First-principles data

BaCdFeH$_{6}$ in #216
functional: DFT-HSE06
calculated smallest direct gap: 2.891 eV

PtCoO2 in R-3m, +1% uniaxial strain along [0001]
functional: DFT-PBEsol
mean transverse strain: -0.286 %

ordered Ba$_{0.5}$Sr$_{0.5}$TiO$_{3}$ in #123, -2.4% uniaxial strain along [110]
functional: DFT-PBEsol
lattice constant a: 3.901 Å
lattice constant c: 7.920 Å
density: 5.745 g/cm³
mean distance to the nearest neighbour: 2.107 Å
shortest distance from O to its first shell of neighbours: 1.939 Å
longest distance from O to its first shell of neighbours: 2.020 Å

SbB$_{5}$P$_{6}$ in #38, on the lattice of AlB5P6
functional: DFT-r2SCAN
calculated band gap: 0.00 eV

molybdenum(IV) telluride (MoTe$_{2}$), ultrathin sheet
functional: DFT-PBE
ionization energy: 4.84 eV

Tb-Co-Ga compound TbCo6Ga6 in Immm, orthorhombic
functional: DFT-PBE
formation energy: -0.32 eV/atom

Ru$_{2}$Nb$_{3}$N$_{5}$ in #166, at 12 GPa
functional: DFT-PBE
change in volume: -4.140 %

ordered Ga$_{0.5}$Al$_{0.5}$P$_{0.75}$As$_{0.25}$ in #6
functional: DFT-PBEsol
calculated smallest direct gap: 1.278 eV